tetragonal Ag1 H3 K1 in I4/mmm by vdW-DF2 -> volume 15.5 Å³/atom
monoclinic Pb4 S1 Se2 Te1 in C2/m, under biaxial strain of +1.5% in the (001) plane by GFN1-xTB (tight binding) -> volume 26.3 Å³/atom